DFT results

Within DFT (r2SCAN), Mg2As2O7 (C2) is found to have a magnetic moment per atom of 0.00 Bohr magnetons per atom.